Computed values

Within r²SCAN, TcMoTi in Cmmm is found to have an atomic volume of 15.1 Å^3/atom.
RuOsP4 in P2/m (start: r²SCAN) was studied in GW (G0W0@r2SCAN), where its computed band gap equals 1.07 eV.
lead(II) telluride in P63/mmc was studied in r2SCAN+rVV10, where its ΔH_f equals -0.32 eV atom⁻¹. When PbTe (B1, Fm-3m) is measured, the formation enthalpy is -73.2 kJ/mol, or -0.379 eV/atom (298 K).
Within r²SCAN, the (110) surface of YZr2N3 in I4/mmm is found to have a work function of 1.80 eV.